Computed values

| Formula | Space group | Case | Theory | Remark | Result |
|---|---|---|---|---|---|
| 4H-SiC | P63mc | interstitial Rh, net spin 0 μB at charge +3 and 1 μB at charge +2 | DD-r2SCAN | - | configuration coordinate displacement ΔQ for the +3/+2 transition 0.94 amu^½ Å; max. atomic displacement, +3/+2 0.10 Å |
| non-crystalline SiOₓ of composition x = 1.75 (Si40O70 cell) | - | reaction Si-O + H2O → Si-OH + H-O of one molecule with one Si-O bond, scission of a representative 1.63 Å bond, with 4 O around the attacked silicon and 2 Si subtending 139° at the leaving oxygen | r2SCAN+rVV10 | not checked against measurements; the glass is a bond-switching model | reactant complex energy with respect to the isolated molecule and the empty glass -0.63 eV |
| Al3Sc | Pm-3m | slip by 1/6[11-2] on (111), between atomic planes 2.36 Å apart | r²SCAN | - | magnitude of the slip vector 1.668 Å |
| an O vacancy in amorphous In-Ga oxide (In:Ga = 3:1) | - | 180-atom sample no. 3, Fermi level at the conduction band minimum, against ½O2 | HISS | a learned potential made the glass; not checked against measurements | formation plus migration energy for long-range diffusion, from the lowest-energy site, charge state +2 3.95 eV |
| electron-impact cracking of BH3(CO) gas to BH2(CO)⁺ + H + 2e⁻ | - | - | PBE0-D3(BJ)//ωB97X-D3(BJ) | not checked against measurements | thermodynamic threshold (T = 0 K) 12.03 eV |
| single Mo adatom at a close-packed step of Rh(100) | - | - | transition-state theory on PBEsol | the same calculation in r2SCAN+rVV10 missed its lab check on barriers | per-path rate constant for hopping along the foot of the step at 25 °C 6.5e-05 s⁻¹; per-path rate constant for hopping along the foot of the step at 100 °C 0.16 s⁻¹; per-path rate constant for hopping along the foot of the step at 250 °C 1200 s⁻¹; per-path rate constant for hopping along the foot of the step at 400 °C 170000 s⁻¹ |
| Al4Ca | I4/mmm | r2SCAN lattice parameters and atomic positions | PBEsol | - | product of bulk resistivity and electron mean free path for current along a, with constant mean free path 14.5 ×10⁻¹⁶ Ω m²; resistivity–mean free path product for transport along c, constant-λ approximation 33.1 ×10⁻¹⁶ Ω m²; ratio λ/⟨σ⟩ of mean free path to direction-averaged conductivity (constant λ) 17.8 ×10⁻¹⁶ Ω m² |
| gas-phase oxidative addition of HCl to Ni(PF3)3 to form NiHCl(PF3)3 | - | - | ωB97X-D3(BJ) | the path may end in a higher isomer of the product | product Cl-H distance for the bond that was broken 3.64 Å; Mayer bond order of the broken Cl-H bond in the product 0.04; length of the newly formed Ni–Cl bond in the product 2.21 Å; MBO(Ni–Cl) for the new bond in the product 0.79; length of the newly formed Ni–H bond in the product 1.43 Å; MBO(Ni–H) for the new bond in the product 0.80 |
| isolated system of one neutral selenium atom and one neutral bromine atom | - | vs. E_cm, classical scattering on the repulsive part of V(r), lowest state found | scalar-relativistic ωB97M-V | not checked against measurements | diffusion cross section at 100 eV 4.37 Å²; diffusion cross section at 300 eV 2.65 Å²; diffusion cross section at 1000 eV 1.43 Å²; diffusion cross section at 3000 eV 0.750 Å² |
| the reaction CH3CO* → CH3* + CO* on Ru(0001) precovered with 13.8 O per nm² | - | 1.02 nm² cell | RPBE//rev-vdW-DF2 | not checked against measurements | reaction energy relative to isolated adsorbed species, without coadsorbate interactions 0.74 eV |
| gas-phase reaction MnCp(CO)2(py) → MnCp(CO)(py) + CO | - | py: pyridine | PBE0-D3(BJ) | - | d(Mn-C) to the leaving ligand in the reactant 1.762 Å; total bond order to the leaving ligand (Wiberg-Mayer analysis) 1.12; inverse compliance constant of the breaking bond 338 N/m; q_Bader(LG), reactant (LG = leaving group) -0.33 e; electronic dissociation energy to frozen fragments 214 kJ/mol |
| isolated system of one neutral sodium atom and one neutral silver atom | - | vs. E_cm, classical scattering on the repulsive part of V(r), lowest state found | scalar-relativistic PBE0 | not checked against measurements | diffusion cross section at 100 eV 3.52 Å²; diffusion cross section at 300 eV 2.06 Å²; diffusion cross section at 1000 eV 1.02 Å²; diffusion cross section at 3000 eV 0.481 Å² |
| NbCl4(OH2) + Cl⁻ channel of DEA to gaseous NbCl5(OH2) | - | - | B2GP-PLYP-D3(BJ)//ωB97X-D3(BJ) | not checked against measurements | thermodynamic threshold (T = 0 K) -0.51 eV |
| gaseous InH(NH2)2 | - | name: diamidohydridoindium | B2GP-PLYP-D3(BJ)//ωB97X-D3(BJ) | not checked against measurements | first vertical ionization energy 8.84 eV; adiabatic ionization energy (AIE) 8.39 eV; adiabatic electron affinity E_ea 0.27 eV; negative-ion vertical detachment energy 1.08 eV |
| reaction Al(dmap)(CH3)2* → Al(dmap)(CH3)* + CH3* on Al-terminated θ-CuAl2(001) | - | dmap: 1-dimethylamino-2-propoxide | rev-vdW-DF2 | - | length of the breaking Al-C bond in the transition state 2.67 Å; ν‡ (magnitude of the imaginary frequency, fixed slab) 93 cm-1; net adsorbate charge at the transition state from Bader analysis -0.66 e; zero-point energy contribution to the forward activation barrier 0.00 eV |
| the gas-phase reaction Al(CH3)3 + SiF(OSiH3)3 → Al(CH3)2F + Si(CH3)(OSiH3)3 | - | second reactant: a molecular model of a fluoride; surface modeled: silica | transition-state theory with Eckart tunneling on ωB97M-V//ωB97X-D3(BJ) | not checked against measurements | decadic logarithm of the fraction of reactive collisions in the infinite-pressure limit at 100 °C -13.0; decadic logarithm of the fraction of reactive collisions in the infinite-pressure limit at 200 °C -11.7; decadic logarithm of the fraction of reactive collisions in the infinite-pressure limit at 300 °C -10.7; decadic logarithm of the fraction of reactive collisions in the infinite-pressure limit at 400 °C -10.0 |